DFT results

Q: What does r2SCAN+rVV10 give for Cs2Sc2NpS6 [C2/m]?
A: The splitting between the top valence band and the next same-spin band is 0.02 eV.

Q: What does r2SCAN+rVV10 give for Eu2SiSe4 [P21/m]?
A: The first-neighbor distance r(Si–Se) is 2.26 Å and the first-neighbor distance r(Eu–Se) is 3.04 Å.